First-principles data

1. orthorhombic HfNbB2(113) surface (Amm2): r2SCAN+rVV10 surface energy 3.41 J m-2
2. tetragonal RhGa3(111) surface (P42/mnm): DFT-r2SCAN surface energy 0.91 J m-2
3. Bi2AsS (R-3m), (10-11) surface: r2SCAN+rVV10 surface energy 0.28 J m-2
4. orthorhombic trinickel boride(120) surface (Pnma), no spin: DFT-r2SCAN surface energy 2.73 J m-2
5. monoclinic LuY15Mo16O48(021) surface (Cm): r2SCAN+U surface energy 1.62 J m-2
6. tetragonal ZrGe2O6(101) surface (P42/mnm): DFT-r2SCAN surface energy 0.59 J m-2
7. tetragonal CsAgSn3(001) surface (I4mm): r2SCAN+rVV10 surface energy 0.49 J m-2
8. delafossite silver gallate(01-12) surface (R-3m): r2SCAN+U surface energy 0.82 J m-2
9. orthorhombic Sc2CoAgSn2(010) surface (Pmc21): r2SCAN+rVV10 surface energy 1.63 J m-2
10. tetragonal LiBeP(001) surface (P4/nmm): DFT-r2SCAN surface energy 0.43 J m-2
11. tetragonal ordered Hg0.4Cd0.4Zn0.2Te(100) surface (I-4m2): DFT-r2SCAN surface energy 0.22 J m-2
12. tetragonal ordered CdSn0.5Ge0.5P2(102) surface (I-4): DFT-r2SCAN surface energy 0.74 J m-2
13. Pd7B3 (P63mc), (11-20) surface: RPBE surface energy 1.23 J m-2
14. orthorhombic MgZrIn(115) surface (Amm2): DFT-r2SCAN surface energy 1.36 J m-2
15. CuMg2AlSe4 (Pmn21), (010) surface: r2SCAN+rVV10 surface energy 0.58 J m-2
16. monoclinic TiGa15Bi8P8(011) surface (C2): r2SCAN+rVV10 surface energy 0.70 J m-2